{"formula": "rearranged OH-bearing amorphous Ta2O5 surface at an adsorbed HF coverage of 4.7 nm⁻²", "case": "surface area of 1.27 nm² per cell", "xc": "r2SCAN+rVV10", "remark": "a rebuilt layer, which a real surface needn't reach; from a provisional projection; one patch of a glass that a learned potential made", "⟨ICOHP⟩ of intact O–Ta back bonds, before modification, surface O sites taking up 1 added H [eV]": -6.42, "final-state average ICOHP of the unbroken back bonds to Ta of surface O atoms having 1 added H neighbors [eV]": -4.97}